Simulation summary

PBE barriers and bonds in kinetic Monte Carlo gives Au deposited at 330 K and 0.05 ML/s on Pd(100) under +2% strain a log10 of the island density in cm⁻² of 12.77 and a proportion of seed left uncovered after 1 monolayers of 2.92 %. PBE barriers and bonds in kinetic Monte Carlo predicts that Pd/Rh(100) (T = 330 K, F = 0.05 ML/s) has a log10 of the island density in cm⁻² of 13.15 and a proportion of seed left uncovered after 1 monolayers of 21.9 %. PBE barriers and bonds in kinetic Monte Carlo gives Pd on Pd(100) at +2% strain, at 400 K and 0.001 ML/s a log10 of the island density in cm⁻² of 12.17 and a proportion of seed left uncovered after 1 monolayers of 6.71 %. PBE barriers and bonds in kinetic Monte Carlo gives Cu/Rh(100) (T = 440 K, F = 0.2 ML/s) a log10 of the island density in cm⁻² of 12.06 and a proportion of seed left uncovered after 1 monolayers of 8.14 %.